First-principles data

| Compound | System | Functional | Remark | Transition level ε(2+/+) measured from the VBM [eV] | Transition level ε(2+/+) measured down from the CBM [eV] |
|---|---|---|---|---|---|
| 4H-silicon carbide | interstitial O paired with a Si-on-C antisite, on the quasi-cubic site of C, net spin 0 μB at charge +2 and 1 μB at charge +1, in a metastable form at charge +2 | r2SCAN | one charge is never the lowest (negative U); this method missed its lab check | 0.98 | 1.63 |